At the r²SCAN level, the point defect Zn_Ga (site 1 of 3) in Y2Cu3InGa4 (C222) (1/12 substitution) shows a substitution energy of 0.49 eV.